Within r2SCAN+U, NaNdFeWO6 in P2_1, monoclinic is found to have a M_tot (excl. 4f) of 0.00 μB per formula unit. Within DFT (r2SCAN), Pm6TcO12 in R-3, rhombohedral is found to have a M_tot (excl. 4f) of 1 μB per formula unit and a magnetization μ₀M without 4f moments of 0.042 T. Ho6FeBi2 in P-62m, hexagonal was studied in r2SCAN+rVV10, where its M_tot (excl. 4f) equals 0.47 μB per formula unit, its magnetization μ₀M without 4f moments equals 0.023 T and its degree of spin polarisation at the Fermi energy in per cent (4f moments omitted) equals 44. NdMn2Si2 in I4/mmm, tetragonal was studied in DFT (r2SCAN), where its M_tot (excl. 4f) equals 0.00 μB per formula unit. Pr2B5 in C2/c, monoclinic was studied in DFT (r2SCAN), where its M_tot (excl. 4f) equals 0.27 μB per formula unit, its magnetization μ₀M without 4f moments equals 0.032 T and its degree of spin polarisation at the Fermi energy in per cent (4f moments omitted) equals 18. NaDyNiWO6 in P2_1, monoclinic was studied in r2SCAN+U, where its M_tot (excl. 4f) equals 0.00 μB per formula unit. Rb3Dy3PaS8 in R-3m was studied in r2SCAN+rVV10, where its M_tot (excl. 4f) equals 0.00 μB per formula unit. Within r2SCAN+U, BaDy2MnO5 in Pnma, orthorhombic is found to have a M_tot (excl. 4f) of 0.00 μB per formula unit. TbCoC in P4_2/mmc, tetragonal was studied in DFT (r2SCAN), where its M_tot (excl. 4f) equals 0.00 μB per formula unit. Tm2Co12P7 in P-6, hexagonal was studied in DFT (r2SCAN), where its M_tot (excl. 4f) equals 6.46 μB per formula unit, its magnetization μ₀M without 4f moments equals 0.31 T and its degree of spin polarisation at the Fermi energy in per cent (4f moments omitted) equals 27. BaPr2NiO5 in Immm, orthorhombic was studied in r2SCAN+U, where its M_tot (excl. 4f) equals 0.00 μB per formula unit. Tb3ReO7 in Amm2 was studied in DFT (r2SCAN), where its M_tot (excl. 4f) equals 0.00 μB per formula unit. BaPr2FeS5 in I4/mcm, tetragonal was studied in DFT (r2SCAN), where its M_tot (excl. 4f) equals 0.00 μB per formula unit. Rb2PrPuO6 in Fm-3m, cubic was studied in DFT (r2SCAN), where its M_tot (excl. 4f) equals 0.00 μB per formula unit. Pr2NiCoO6 in R-3, rhombohedral was studied in r2SCAN+U, where its M_tot (excl. 4f) equals 3 μB per formula unit and its magnetization μ₀M without 4f moments equals 0.31 T. Dy2Fe2Si2C in C2/m, monoclinic was studied in DFT (r2SCAN), where its M_tot (excl. 4f) equals 0.00 μB per formula unit.